Cu₅In (C2/m), under biaxial strain of +3% in the (001) plane, other dimensions fixed by GGA-PBEsol → density of states within about 0.2 eV of the Fermi energy 0.324 states/eV per atom, avg. in-plane stress (+ = tension) 7.870 GPa
Cs₂Li₂SSe (P4mm) by BLYP → me* 0.29 mₑ